Simulation summary

According to r2SCAN, V4TaS8 (C2/m, no. 12) (remark: doubtful: the cell and its end members may not have kept one structure) has an energy of mixing from V5S8 and Ta5S8 in the C2/m structure of 28.15 meV/atom.

At the r2SCAN level, VTa4S8 (Cm, no. 8) (remark: doubtful: the cell and its end members may not have kept one structure) shows an energy of mixing from V5S8 and Ta5S8 in the C2/m structure of -24.29 meV/atom.